## TaRhP [Pnma], compare: mixture
PBE against the same mixture results
E(compound) − E(competing-phase mixture) in DFT-PBE: 22 meV per atom

## CaPb3Se4 [Pm-3m], compare: mixture
PBE against the same mixture results
E(compound) − E(competing-phase mixture) in DFT-PBE: 10 meV per atom

## Ca2BiF7 [Imm2], compare: mixture
PBE against the same mixture results
E(compound) − E(competing-phase mixture) in DFT-PBE: 75 meV per atom

## Ta2NiSi2 [Immm], compare: mixture
PBE against the same mixture results
E(compound) − E(competing-phase mixture) in DFT-PBE: -21 meV per atom

## Ni2Ta6C3S6 [P-3m1], compare: mixture
PBE against the same mixture results
E(compound) − E(competing-phase mixture) in DFT-PBE: 0.0 meV per atom

## Ra2SrMoO6 [I4/m], compare: mixture
PBE against the same mixture results
E(compound) − E(competing-phase mixture) in DFT-PBE: -47 meV per atom

## Sc2Hf5O13 [P1], compare: mixture
PBE against the same mixture results
E(compound) − E(competing-phase mixture) in DFT-PBE: 35 meV per atom

## NaC6 [P6_3/mmc], compare: mixture
PBE against the same mixture results
E(compound) − E(competing-phase mixture) in DFT-PBE: 37 meV per atom

## U2ONS2 [P-4m2], compare: mixture
PBE against the same mixture results
E(compound) − E(competing-phase mixture) in DFT-PBE: 11 meV per atom

## K2PtCl6-type potassium hexahydridosilicate, compare: mixture
PBE against the same mixture results
E(compound) − E(competing-phase mixture) in DFT-PBE: -55 meV per atom

## Tl2PbCdSe4 [C2], compare: mixture
PBE against the same mixture results
E(compound) − E(competing-phase mixture) in DFT-PBE: 71 meV per atom

## BaCaCl4 [C2/c], compare: mixture
PBE against the same mixture results
E(compound) − E(competing-phase mixture) in DFT-PBE: -10 meV per atom

## RbCN [Imm2], compare: mixture
PBE against the same mixture results
E(compound) − E(competing-phase mixture) in DFT-PBE: 89 meV per atom

## Cu2ZnO4 [Fd-3m], compare: mixture
PBE against the same mixture results
E(compound) − E(competing-phase mixture) in DFT-PBE: 82 meV per atom

## RbNdBeO3 [P6_3/mmc], compare: mixture
PBE against the same mixture results
E(compound) − E(competing-phase mixture) in DFT-PBE: 70 meV per atom

## MnHf3N3 [P4/mmm], compare: mixture
PBE against the same mixture results
E(compound) − E(competing-phase mixture) in DFT-PBE: 3 meV per atom